CrGdTeO6 [P-31c]
functional: r²SCAN+U and HSE06
optical permittivity ε_opt: 3.82
ε_ionic: 8.73
index of refraction (n): 1.96
n_max − n_min: 0.138
below-gap reflectance: 0.105
electronic polarisability: 13.1 Å³ per formula unit

Ni2Si [Pnma]
functional: DFT-r2SCAN
λ_e-ph: 0.32
relative contribution of the three lowest phonon branches to λ: 31 %
critical temperature for superconductivity: 0.00 K
superconducting Tc from anisotropic theory: 0.00 K
electronic specific heat coefficient γ including electron-phonon enhancement: 4.9 mJ/(K² mol of formula units)
N(E_F) for both spins: 0.53 per eV per atom